Formula & Symmetry & Case & Method & Remark & Result \\
\hline
Sb$_2$Te$_3$ (diantimony tritelluride) & R$\bar{3}$m, rhombohedral & Sn incorporated on the Sb sublattice (Sn$_{Sb}$) & a hydrogen-like model (on r2SCAN+rVV10's band mass) & a hydrogen-like estimate & acceptor CTL w.r.t. VBM 0.00 eV; distance of the deepest charge transition level from the closer band edge 0.00 eV \\
Ta$_3$N$_5$ (tritantalum pentanitride) & Cmcm, orthorhombic & interstitial O (O$_{i}$) & r2SCAN, against HSE06's band edges & - & acceptor CTL w.r.t. VBM 1.64 eV; distance of the deepest charge transition level from the closer band edge 0.59 eV \\
wurtzite indium monoarsenide & P6$_3$mc, hexagonal & interstitial F (F$_{i}$) & a hydrogen-like model (on r2SCAN+rVV10's band mass) & a hydrogen-like estimate & acceptor CTL w.r.t. VBM 0.04 eV; distance of the deepest charge transition level from the closer band edge 0.04 eV \\
ordered Ga$_{0.75}$Al$_{0.25}$N & Pm, monoclinic & Be incorporated on the Al sublattice (Be$_{Al}$) & r2SCAN, against HSE06's band edges & - & acceptor CTL w.r.t. VBM 0.73 eV; distance of the deepest charge transition level from the closer band edge 0.73 eV \\
Ba3ScBi3 & Cmce & Zn on Sc's site & r2SCAN+rVV10, against HSE06's band edges & - & acceptor CTL w.r.t. VBM 0.24 eV; distance of the deepest charge transition level from the closer band edge 0.24 eV \\
ordered Mg$_{0.75}$Hg$_{0.25}$Te & P$\bar{4}$3m, cubic & interstitial P (P$_{i}$) & r2SCAN+rVV10, against HSE06's band edges & - & acceptor CTL w.r.t. VBM 1.28 eV \\
Mg$_8$ZnN$_6$ & P6$_3$/mcm, hexagonal & Na incorporated on the Zn sublattice (Na$_{Zn}$) & r2SCAN, against HSE06's band edges & - & acceptor CTL w.r.t. VBM 0.96 eV; distance of the deepest charge transition level from the closer band edge 0.96 eV \\
As$_2$O$_3$ (arsenious oxide) & P2$_1$, monoclinic & interstitial Cl (Cl$_{i}$) & r2SCAN+rVV10, against HSE06's band edges & - & acceptor CTL w.r.t. VBM 1.64 eV; distance of the deepest charge transition level from the closer band edge 1.64 eV \\
Ga$_2$Te$_3$ (gallium sesquitelluride) & Cc, monoclinic & Zn incorporated on the Ga sublattice (Zn$_{Ga}$) & a hydrogen-like model (on r2SCAN+rVV10's band mass) & a hydrogen-like estimate & acceptor CTL w.r.t. VBM 0.03 eV; distance of the deepest charge transition level from the closer band edge 0.03 eV \\
MgZnSi$_2$As$_4$ & I$\bar{4}$, tetragonal & Ga incorporated on the Si sublattice (Ga$_{Si}$) & a hydrogen-like model (on r2SCAN's band mass) & a hydrogen-like estimate & acceptor CTL w.r.t. VBM 0.03 eV; distance of the deepest charge transition level from the closer band edge 0.03 eV \\
Bi$_3$Te$_2$S & P$\bar{3}$m1, trigonal & interstitial Cu (Cu$_{i}$) & a hydrogen-like model (on r2SCAN+rVV10's band mass) & a hydrogen-like estimate & acceptor CTL w.r.t. VBM 0.00 eV; distance of the deepest charge transition level from the closer band edge 0.00 eV \\
W3MoSe8 & P-6m2 & Sb on Se's site & a hydrogen-like model (on r2SCAN+rVV10's band mass) & a hydrogen-like estimate & acceptor CTL w.r.t. VBM 0.10 eV; distance of the deepest charge transition level from the closer band edge 0.10 eV \\
Pb$_2$Se$_5$ & P1, triclinic & interstitial S (S$_{i}$) & r2SCAN+rVV10, against HSE06's band edges & - & acceptor CTL w.r.t. VBM 0.33 eV; distance of the deepest charge transition level from the closer band edge 0.33 eV \\
BeZnGe$_2$As$_4$ & I$\bar{4}$2m, tetragonal & Ag incorporated on the Zn sublattice (Ag$_{Zn}$) & a hydrogen-like model (on r2SCAN's band mass) & a hydrogen-like estimate & acceptor CTL w.r.t. VBM 0.02 eV; distance of the deepest charge transition level from the closer band edge 0.02 eV \\
Ca$_6$Ge$_2$O & P2$_1$/c, monoclinic & interstitial N (N$_{i}$) & a hydrogen-like model (on r2SCAN's band mass) & a hydrogen-like estimate & acceptor CTL w.r.t. VBM 0.05 eV; distance of the deepest charge transition level from the closer band edge 0.05 eV \\
Ag$_3$NSeO$_3$ & R3c, rhombohedral & interstitial Cl (Cl$_{i}$) & r2SCAN, against HSE06's band edges & - & acceptor CTL w.r.t. VBM 0.90 eV; distance of the deepest charge transition level from the closer band edge 0.90 eV \\
ordered Hg$_{0.25}$Cd$_{0.75}$S & P$\bar{4}$3m, cubic & As incorporated on the S sublattice (As$_{S}$) & r2SCAN+rVV10, against HSE06's band edges & - & acceptor CTL w.r.t. VBM 0.83 eV; distance of the deepest charge transition level from the closer band edge 0.83 eV; defect emission peak energy 0.49 eV; classical barrier for nonradiative carrier capture 0.17 eV \\
10H-carborundum & P3m1, trigonal & Ga incorporated on the Si sublattice (Ga$_{Si}$) & r2SCAN, against HSE06's band edges & - & acceptor CTL w.r.t. VBM 0.74 eV; distance of the deepest charge transition level from the closer band edge 0.74 eV \\
Al$_2$CS & I$\bar{4}$2d, tetragonal & Mg incorporated on the Al sublattice (Mg$_{Al}$) & r2SCAN, against HSE06's band edges & - & acceptor CTL w.r.t. VBM 1.15 eV; distance of the deepest charge transition level from the closer band edge 1.15 eV; defect emission peak energy 1.10 eV; classical barrier for nonradiative carrier capture 1.13 eV \\
w-aluminium nitride & - & Be incorporated on the Al sublattice (Be$_{Al}$) & r2SCAN, against HSE06's band edges & - & acceptor CTL w.r.t. VBM 1.28 eV; distance of the deepest charge transition level from the closer band edge 1.28 eV; defect emission peak energy 3.18 eV; classical barrier for nonradiative carrier capture 2.24 eV \\
CaAl$_2$Br$_8$ & C2/m, monoclinic & Na incorporated on the Ca sublattice (Na$_{Ca}$) & r2SCAN+rVV10, against HSE06's band edges & - & acceptor CTL w.r.t. VBM 1.50 eV; distance of the deepest charge transition level from the closer band edge 1.50 eV; defect emission peak energy 2.51 eV; classical barrier for nonradiative carrier capture 1.29 eV \\
AgZn$_3$GaS$_5$ & P1, triclinic & Co incorporated on the Ga sublattice (Co$_{Ga}$) & r2SCAN, against HSE06's band edges & - & acceptor CTL w.r.t. VBM 0.83 eV; distance of the deepest charge transition level from the closer band edge 0.83 eV \\
alpha-YPS & P$\bar{1}$, triclinic & Ba incorporated on the Y sublattice (Ba$_{Y}$) & r2SCAN, against HSE06's band edges & - & acceptor CTL w.r.t. VBM 1.45 eV; distance of the deepest charge transition level from the closer band edge 1.45 eV \\
ordered Mg$_{0.75}$Cd$_{0.25}$S & P$\bar{4}$3m, cubic & Na incorporated on the Mg sublattice (Na$_{Mg}$) & r2SCAN, against HSE06's band edges & - & acceptor CTL w.r.t. VBM 1.15 eV; distance of the deepest charge transition level from the closer band edge 1.15 eV; defect emission peak energy 2.00 eV; classical barrier for nonradiative carrier capture 1.63 eV \\
ordered Mg$_{0.25}$Zn$_{0.75}$S & P$\bar{4}$3m, cubic & Na incorporated on the Zn sublattice (Na$_{Zn}$) & r2SCAN, against HSE06's band edges & - & acceptor CTL w.r.t. VBM 0.64 eV; distance of the deepest charge transition level from the closer band edge 0.64 eV \\
Ag2HgSiTe2Se2 & C2 & Al on Si's site & a hydrogen-like model (on r2SCAN+rVV10's band mass) & a hydrogen-like estimate & acceptor CTL w.r.t. VBM 0.03 eV; distance of the deepest charge transition level from the closer band edge 0.03 eV \\
scheelite-type scandium orthovanadate & I4$_1$/a, tetragonal & Ge incorporated on the vanadium sublattice (Ge$_{V}$) & r2SCAN, against HSE06's band edges & - & acceptor CTL w.r.t. VBM 0.81 eV; distance of the deepest charge transition level from the closer band edge 0.81 eV \\
AgP15 & P-1 & Ir on P's site & r2SCAN+rVV10, against HSE06's band edges & - & acceptor CTL w.r.t. VBM 1.15 eV; distance of the deepest charge transition level from the closer band edge 0.50 eV; defect emission peak energy 1.04 eV; classical barrier for nonradiative carrier capture 2.53 eV \\
CdSnSbP & Cc, monoclinic & Si incorporated on the Sb sublattice (Si$_{Sb}$) & a hydrogen-like model (on r2SCAN+rVV10's band mass) & a hydrogen-like estimate & acceptor CTL w.r.t. VBM 0.02 eV; distance of the deepest charge transition level from the closer band edge 0.02 eV \\
Cd$_3$BeO$_4$ & Pmn2$_1$, orthorhombic & K incorporated on the Cd sublattice (K$_{Cd}$) & r2SCAN, against HSE06's band edges & - & acceptor CTL w.r.t. VBM 0.77 eV; distance of the deepest charge transition level from the closer band edge 0.77 eV \\
CuGaTeSe & I2$_1$2$_1$2$_1$, orthorhombic & Bi incorporated on the Se sublattice (Bi$_{Se}$) & r2SCAN+rVV10, against HSE06's band edges & - & acceptor CTL w.r.t. VBM 0.32 eV; distance of the deepest charge transition level from the closer band edge 0.32 eV \\
MgCd3Te4 & P-43m & P on Te's site & r2SCAN+rVV10, against HSE06's band edges & - & acceptor CTL w.r.t. VBM 0.25 eV; distance of the deepest charge transition level from the closer band edge 0.25 eV; defect emission peak energy 1.47 eV; classical barrier for nonradiative carrier capture 1.96 eV \\